1T-VS2 in P-3m1, on the lattice of VSe2 | LDA (VWN) (remark: doubtful) | net magnetic moment μ 0.09 Bohr magnetons per atom
Rb2V3O8 in P4bm | DFT-r2SCAN | net magnetic moment μ 0.08 Bohr magnetons per atom
VAsCl in Amm2, -4.5% biaxial strain in the (100) plane | vdW-DF | net magnetic moment μ 0.02 Bohr magnetons per atom
Al2FeLa3O9 in P4/mmm | DFT (LDA) | net magnetic moment μ 0.16 Bohr magnetons per atom
Mn3Ag2Na4O6 in C2/c | PBE+U | net magnetic moment μ 0.00 Bohr magnetons per atom
NiAs-type chromium monotelluride in P63/mmc, -2.4% biaxial strain in the (11-20) plane | BLYP | net magnetic moment μ 1.57 Bohr magnetons per atom; vs experiment: unstrained CrTe (hexagonal pyrrhotite structure, P63/mmc): saturation moment per atom 1.2 μB (0 K)
VInSe4 in P21/c, +1% uniaxial strain along [010] | DFT-PBEsol | net magnetic moment μ 0.24 Bohr magnetons per atom
Sn2WFe in P21, +0.8% biaxial strain in the (010) plane | DFT-PBEsol | net magnetic moment μ 0.52 Bohr magnetons per atom
CrRh3 in Pm-3m | DFT-PBEsol | net magnetic moment μ 0.29 Bohr magnetons per atom
A-type gadolinium oxide, +1.6% uniaxial strain along [0001] | DFT (LDA) | net magnetic moment μ 2.80 Bohr magnetons per atom
Al3Co in R-3m | DFT-PBEsol | net magnetic moment μ 0.11 Bohr magnetons per atom
manganese aluminum (MnAl) in Pm-3m, on the lattice of MnFe | DFT-PBEsol | net magnetic moment μ 0.83 Bohr magnetons per atom
OsCaSr2O6 in Fm-3m | DFT-PBEsol | net magnetic moment μ 0.16 Bohr magnetons per atom
Ru2LaNaO6 in P4/mmm | DFT-PBE | net magnetic moment μ 0.10 Bohr magnetons per atom
Cr2CoPb in Fm-3m | optB86b-vdW | net magnetic moment μ 1.78 Bohr magnetons per atom
FeAgLiF4 in Pc | DFT-r2SCAN | net magnetic moment μ 0.00 Bohr magnetons per atom